Computed values

According to r²SCAN, Li3Sc5S8 [R-3m, #166] has a bulk modulus B of 75 GPa.
According to r²SCAN+U, Co8(PO4)4BrF3 [P1, #1] has a bulk modulus B of 126 GPa.
At the r²SCAN+rVV10 level, Ag18Bi5PdSe18 [P1] shows a bulk modulus B of 39 GPa.
At the r²SCAN+rVV10 level, DyBiBr6 [C2, #5] shows a bulk modulus B of 12 GPa.
At the r²SCAN+rVV10 level, Pb3Te2Br2 [C2/m, #12] shows a bulk modulus B of 15 GPa.
At the r²SCAN level, Dy5Cd [C2/m, #12] shows a bulk modulus B of 42 GPa.
According to r²SCAN, TaNbO4 [I41/a] has a bulk modulus B of 247 GPa.
At the r²SCAN+rVV10 level, ZnGeTeO6 [P4_2nm, #102] shows a bulk modulus B of 212 GPa.
At the r²SCAN level, LaPtAl [Pnma] shows a bulk modulus B of 98 GPa.
According to r²SCAN+U, ZnMnTeO6 [P-31c, #163] has a bulk modulus B of 151 GPa.
At the r²SCAN+rVV10 level, In2SeS2 [I41md] shows a bulk modulus B of 21 GPa.
According to r²SCAN, Ta2N [P-3m1] has a bulk modulus B of 292 GPa. In the lab, Ta2N (phase not stated) shows a bulk modulus of 360 GPa.